Calculated properties

Calculations on Pb₃Sn₂HgTe₆ (No. 12) with vdW-DF2 yield a mean atomic volume of 37.7 Å³ per atom. Calculations on Sc3CuO (Cmcm) (+2% uniaxial strain along [100]) with PET-OMat-S (machine-learned potential) yield a mean atomic volume of 16.4 Å³ per atom. With HSE06, we obtain for AuAlGeSe₄ (No. 82) a mean atomic volume of 25.0 Å³ per atom. Calculations on Cu₆ZnO₈ (No. 225) (-1.5% [111] uniaxial strain) with OFR2 yield a density of states within about 0.4 eV of the Fermi energy of 0.463 states/eV per atom. With r2SCAN, we obtain for Ca₂Ag₂MnNi₇ (No. 6) a density of states within about 0.4 eV of the Fermi energy of 0.913 states/eV per atom, a DOS spin polarization near EF of -50.34 % and a maximum local spin moment of 3.846 μ_B. With SevenNet-0 (machine-learned potential), we obtain for ordered Ga₀.₆Al₀.₄P₀.₄Sb₀.₆ (No. 119) (+3% [110]/[001] shear strain) an energy relative to the unstrained structure of 1.528 meV atom⁻¹ and a shearing stress of 0.638 GPa. With HSE06, we obtain for Ni₂PbGa₂ (No. 194) (remark: without LO-TO splitting) a maximum zone-center phonon frequency (no LO-TO splitting) of 216 cm⁻¹. With r2SCAN+SOC, we obtain for Hf₂Ge (No. 140) (under uniaxial strain of +1.5% in the [001] direction, other dimensions fixed) (remark: doubtful) a density of states within about 0.2 eV of the Fermi energy of 0.365 states/eV per atom.